Calculated properties

According to GLLB-SC, the (001) surface of Ge [P43212] (8.9 Å film, hydrogen-capped) has a calculated E_gap of 1.96 eV.
According to HSEsol, a nanosheet of SnBiSbTe4 [R3m] (1L nanosheet) has a calculated E_gap of 0.88 eV.